Q: What does ωB97M-V/SMD//B3LYP-D4 with no outer waters give for [RhCl(OH)(H2O)4]+ (solvent: water) (octahedral coordination, spin singlet)?
A: The E(HOMO) is -9.926 eV, the LUMO level (possibly a diffuse orbital) is -0.260 eV, the continuum solvation energy is -369.7 kJ/mol and the dipole moment in the center-of-mass frame is 9.48 D.

Task: estimate the ωB97M-V/SMD//B3LYP-D4 with no outer waters result for the aqueous [B(H3SiO4)2(OH)] complex (trigonal planar, singlet, ligand bound by 2 O, protonated at O ×6; ligand, in any protonation state: silicate).
Answer: E(HOMO) -11.553 eV, LUMO level (possibly a diffuse orbital) 0.445 eV, continuum solvation energy -113.3 kJ/mol and dipole moment μ 5.63 D

Q: What does ωB97M-V/SMD//B3LYP-D4 with no outer waters give for aqueous [Ce(C9H6NO)(H2O)6]²⁺ (square antiprismatic, doublet, ligand bound by 1 phenolic O and 1 ring N; ligand, in any protonation state: 8-hydroxyquinolinate)?
A: The E(HOMO) is -7.842 eV, the LUMO level (possibly a diffuse orbital) is 0.171 eV, the continuum solvation energy is -860.3 kJ/mol and the dipole moment in the center-of-mass frame is 15.74 D.

Q: What does ωB97M-V/SMD//B3LYP-D4 with no outer waters give for the aqueous [Ti(C6H6O7)(OH)(H2O)2] complex (distorted octahedral, doublet, ligand bound by 1 alcohol OH and 2 carboxyl O, protonated at carboxyl O and coordinated alcohol O; ligand, in any protonation state: citrate)?
A: The E(HOMO) is -8.020 eV, the LUMO level (possibly a diffuse orbital) is 0.546 eV, the continuum solvation energy is -253.4 kJ/mol and the dipole moment μ is 20.83 D.

Task: estimate the ωB97M-V/SMD//B3LYP-D4 with no outer waters result for the WO2(C6H4O2)2²⁻ ion in water solution (distorted octahedral, singlet, ligand bound by 4 phenolic O; ligand, in any protonation state: catecholate).
Answer: E(HOMO) -7.484 eV, LUMO level (possibly a diffuse orbital) 0.975 eV, continuum solvation energy -730.3 kJ/mol and dipole moment in the center-of-mass frame 6.46 D

Q: What does ωB97M-V/SMD//B3LYP-D4 with no outer waters give for [Cr(CH3N5)(OH)2(H2O)3]+ (solvent: water) (octahedral, quartet, ligand bound by 1 ring N, protonated at ring N; ligand, in any protonation state: 5-aminotetrazolate)?
A: The E(HOMO) is -9.504 eV, the LUMO level (possibly a diffuse orbital) is 0.527 eV, the continuum solvation energy is -353.5 kJ/mol and the dipole moment in the center-of-mass frame is 9.27 D.